Calculated properties

formula	space group	system	method	size of cubic forces relative to harmonic forces in per cent for classical thermal motion	% of heat-carrying phonon scattering from 4ph processes	percentage of lattice thermal conductivity from wave-like tunnelling
karrooite (MgTi2O5)	Cmcm	at 300 K	r²SCAN	14	8	7
LaYO2(O2)	Cm, no. 8	temperature: 600 K	r²SCAN	25	9	9
CsPr2Ag3Te5	Cmcm	at 300 K	r2SCAN+rVV10	24	11	23
Ca12Be17O29	F-43m, no. 216	temperature: 300 K	r²SCAN	15	4	11
Zn2Fe3CrO8	R-3m	at 300 K	r2SCAN+U	16	5	2
RbKS	Pnma	at 300 K	r2SCAN+rVV10	26	14	15
PtSnSe	P213, no. 198	temperature: 300 K	r²SCAN	15	3	1
RbY(SeO3)2	Pnma, no. 62	temperature: 300 K	r²SCAN	17	28	30
Y2Ti4O11	C2/c, no. 15	temperature: 300 K	r²SCAN	14	14	31
AgInSnS4	Imma, no. 74	temperature: 300 K	r²SCAN	19	10	9
Rb3CrCl6	R-3c	at 300 K	r2SCAN+U+rVV10	23	12	22
TaSe3	P21/m, no. 11	temperature: 300 K	r2SCAN+rVV10	14	4	3
SiC	P63mc, no. 186	temperature: 300 K	r²SCAN	10	1	1
SnMoO4	I41md	at 600 K	r²SCAN	20	5	5
NiZrTeO6	P-31c, no. 163	temperature: 300 K	r2SCAN+U	13	9	8
TaPtAl	F-43m, no. 216	temperature: 600 K	r²SCAN	17	12	0.00